Calculated properties

We ran DFT-HSE06 on rhombohedral Mg3Hg2SeTe4 (space group No. 160) and found that its density is 5.368 g/cm³, its mean distance to the nearest neighbour is 2.761 Å, its lattice constant a is 4.539 Å, its lattice constant c is 55.31 Å and its mean distance from the Mg site to its 4 nearest neighbours is 2.764 Å.
We ran DFT-r2SCAN on monoclinic TiAu4 intermetallic (space group No. 12) and found that its density is 16.15 g/cm³, its mean distance to the nearest neighbour is 2.800 Å, its lattice constant a is 7.531 Å, its lattice constant b is 4.914 Å, its lattice constant c is 4.932 Å and its β of the conventional cell is 109.6 °.
We ran GW (G₀W₀@r2SCAN) on KMg4PAs2 (space group P4/mmm) (at 3 GPa) and found that its calculated band gap is 1.90 eV.
We ran SevenNet-l3i5 (machine-learned potential) on cubic Re3Si (rhenium silicide) (space group No. 225) and found that its formation energy is 0.15 eV per atom. In experiments on Re3Si (phase not stated), the formation enthalpy is -12.6 kcal/mol (298 K).
When tetragonal PdCu4 intermetallic (space group No. 84) ((001) biaxial strain, ε = +2.4%) is calculated with WC, the density of states within about 0.4 eV of the Fermi level is 0.312 states/eV per atom.
We ran SevenNet-l3i5 (machine-learned potential) on tetragonal PbPtN (lead platinum nitride) (space group No. 131) and found that its elastic constant C11 is 199.9 GPa, its elastic constant C12 is 120.5 GPa, its elastic constant C13 is 59.65 GPa, its elastic constant C33 is 79.28 GPa and its elastic constant C44 is -12.75 GPa.
When rhombohedral MoSe2 (molybdenum selenide) (space group No. 166) (with the lattice vectors of SnSe2) is calculated with rev-vdW-DF2, the density of states within about 0.2 eV of the Fermi level is 1.176 states/eV per atom, the spin polarisation near the Fermi level is -1.39 % and the largest spin moment on one atom is 0.379 μB.
We ran DFT-r2SCAN on Ti4N2O5 (space group I4cm) and found that its mean electron effective mass is 1.07 electron masses.